First-principles data

1. Mn4FeNi3 [Pmmm], +2% [010] uniaxial strain, lateral dimensions fixed: DFT (PBEsol) net magnetization 2.1 μ_B/atom
2. DyCsSe2 [R-3m], lattice fixed to that of DyTlSe2: HISS net magnetization 1.2 μ_B/atom
3. Pd8Mn [I4/mmm], ferromagnetically ordered: r2SCAN meta-GGA net magnetization 0.7 μ_B/atom
4. FeSbO4 [I41md], spins antiparallel between neighbouring (001) planes: DFT (PBEsol) net magnetization 0.0 μ_B/atom
5. Pu2Rh2In [P4/mbm]: r2SCAN meta-GGA net magnetization 2.0 μ_B/atom
6. Ti2TaV3C4 [P-3m1], at 4 GPa: AM05 net magnetization 0.2 μ_B/atom
7. MnAu8Cu2 [C2/m], biaxially strained by +1.5% in the (100) plane: HSEsol net magnetization 0.4 μ_B/atom
8. Co5Al7 [Amm2], +3% shear, axes [100] and [010]: HISS (remark: doubtful: the cells may be in different spin or electronic states, so their differences needn't come from the stated change) net magnetization 0.5 μ_B/atom